PBE gives a neutral H interstitial defect in S2 Te3 Zn5 in Cm (30-atom supercell, elemental reference states) (remark: doubtful: it includes the strain energy of another functional's geometry) a defect formation enthalpy ΔH_f of 1.6 eV.
r2SCAN+D3(BJ) predicts that the neutral Te self-interstitial in Hf2 S2 Se1 Te1 in P3m1 (24-atom supercell, elemental reference states) has a defect formation enthalpy ΔH_f of 2.8 eV.